Calculations on the uncharged aqueous species [Fe(CN)2(H2O)4] (octahedral, quintet, ligand bound by 2 C; ligand, in any protonation state: cyanide) with B3LYP-D4/C-PCM with no outer waters yield a Fe–C(ligand) distance of 2.144 angstrom, a shortest Fe–OH2 bond length of 2.220 angstrom and a longest Fe–O(aqua) distance of 2.233 angstrom.